Simulation summary

crystal & space group & functional & average volume per atom [Å³ per atom] \\
\hline
Sc$_4$AlInN$_6$ & C2/m & PET-OMAD-S (machine-learned potential) & 10.9 \\